Simulation summary

At the r²SCAN+U level, KCuMnF6 (I4/mmm) (remark: the magnetic order is undecided) shows a largest atomic moment of 3.32 μB, a magnetisation of 0.37 T, a size of the spin polarisation at Fermi level of 64 % and a lead of parallel spins over the best other order of -30 meV per magnetic atom.

At the r2SCAN meta-GGA level, VPH4Cl3 (P63mc) shows a net moment of 0.00 μB per atom.

At the DFT (PBE) level, GaPO4 (I41/amd) shows a net moment of 0.00 μB per atom.

At the r2SCAN meta-GGA level, tetragonal RbAl2F7 (P4/mmm) shows a volume of 13.2 Å³ per atom.

According to r²SCAN+U, spinel cobalt ferrite has a calculated band gap of 0.94 eV.

According to r²SCAN+U+rVV10, NaAg2MnCl6 (C2/m) has a volume of 23.4 Å³ per atom.

According to DFT (PBE), monoclinic RbBaVS4 (P21/m) has an energy of formation of -1.42 eV per atom.

At the HSE06 hybrid DFT level, rhombohedral Rb2BrCl (R-3m) shows a calculated least direct gap of 5.71 eV.

According to r2SCAN meta-GGA, HfRhBi (F-43m) has a net moment of 0.00 μB per atom.

According to r2SCAN meta-GGA, Sr2ZnWO6 (I4/m) has a density of 6.92 g/cm³, an energy above competing phases of -11 meV/atom and a cohesive energy of 5.72 eV/atom.

According to r²SCAN+rVV10, tetragonal Zn2BPN4 (I-4) has an energy of formation of -0.73 eV per atom.

At the r²SCAN+rVV10 level, monoclinic K2GeTeS2 (C2/m) (remark: the crystal is unstable) shows an energy given off on taking up O2 of 6.08 eV per molecule.

At the r2SCAN meta-GGA level, hexagonal Mn3Cu6Ge4 (P6/mmm) shows a net moment of 0.30 μB per atom.

At the r2SCAN meta-GGA level, Heusler LiPd2Si shows an energy of formation of -0.68 eV per atom.

According to r²SCAN+rVV10, rhombohedral Y6Ni3Zn (R-3) (no spin) has a volume of 23.3 Å³ per atom.

According to r²SCAN+rVV10, trigonal ThC7 (P-3m1) (no spin) has an energy of formation of -0.05 eV per atom.